Computed values

* tetragonal BST 50/50 [#99]: LDA computed widest gap near the Fermi level 1.686 eV, computed gap between filled and empty levels 1.686 eV [experiment: Ba0.5Sr0.5TiO3 (alloy, Pm-3m): optical gap = 3.05 eV (film, spin-coated at 5500 rpm on Si, annealed at 850 C, Tauc plot from reflectance)]
* orthorhombic WMoSi₄ [#65]: PBE (remark: without LO-TO splitting) highest zone-center phonon frequency 429 cm⁻¹
* Ga6Te3Se2S, sheet: HSE06@PBE (remark: doubtful) ionization potential 5.7 eV
* CoAg, thin film exposing the (112̄0) face, t_film ≈ 8 Å, surface ∥ parent {110}_cubic, outermost Ag → Pd: PBE net magnetic moment 1.0 μB per atom